NaLi7Se4 (P-43m) / DFT (PBEsol) / low-frequency dielectric constant 8.2
fluorite ceric oxide, pressurized to 2 GPa / DFT (PBEsol) / low-frequency dielectric constant 27.3 [experiment: CeO2 (cubic, Fm-3m) at ambient pressure: static permittivity 26]
trigonal AlGaInN3 (P3m1) / DFT (PBEsol) (remark: doubtful) / low-frequency dielectric constant 11.4
antifluorite dirubidium telluride (Fm-3m) / DFT (PBEsol) / low-frequency dielectric constant 6.0
rhombohedral LuRbTe2 (R-3m) / DFT (PBEsol) / low-frequency dielectric constant 13.2
rock-salt magnesium selenide, +3.6% [110]/[001] shear strain / DFT (PBEsol) / low-frequency dielectric constant 17.5
cubic diamond (carbon), (001) biaxial strain, ε = -1% / DFT (PBEsol) / low-frequency dielectric constant 5.8 [experiment: C (diamond, Fd-3m): static permittivity 5.5 (undoped)]
cubic Li8SeO3 (Pm-3m) / DFT (PBEsol) / low-frequency dielectric constant 11.8
trigonal PdRb2C2 (P-3m1), at the lattice parameters of K2PdC2 / DFT (PBEsol) / low-frequency dielectric constant 10.1
MgLi2O2 (P-3m1) / PBE+D3(BJ) / low-frequency dielectric constant 8.5
Pb2MoWO8 (I-4) / DFT (PBEsol) / low-frequency dielectric constant 23.9
B2 muriate of potash (Pm-3m) / DFT (PBEsol) / low-frequency dielectric constant 8.2 [experiment: KCl (Fm-3m): static permittivity 4.68 (temperature doubtful, printed as about 20 K)]
trigonal ZnMgSe2 (P3m1) / DFT (PBEsol) / low-frequency dielectric constant 8.8
Nb4Fe3RuSb4 (P-43m) / DFT (PBEsol) (remark: doubtful) / low-frequency dielectric constant 41.7
NaCl-type calcium monosulfide, pressurized to 1 GPa / DFT-LDA / low-frequency dielectric constant 11.2 [experiment: CaS (Fm-3m) at ambient pressure: static permittivity 9.3]
rhombohedral rubidium indium selenide (R-3m) / DFT (PBEsol) (remark: doubtful) / low-frequency dielectric constant 14.5
cubic Al4SbAs3 (P-43m) / DFT (PBEsol) (remark: doubtful) / low-frequency dielectric constant 12.4
monoclinic MgCa2C3N6 (C2/m) / DFT (PBEsol) / low-frequency dielectric constant 8.3
rhombohedral GaScPAs (R3m) / DFT (PBEsol) (remark: doubtful) / low-frequency dielectric constant 15.0
cubic Ba4Se3S (Pm-3m) / DFT (PBEsol) / low-frequency dielectric constant 14.7
elpasolite caesium silver bismuth chloride / DFT (PBEsol) / low-frequency dielectric constant 13.1
trigonal ZnCdMgTe3 (P3m1) / DFT (PBEsol) (remark: doubtful) / low-frequency dielectric constant 10.5
antifluorite disodium selenide (Fm-3m) / DFT (PBEsol) / low-frequency dielectric constant 7.2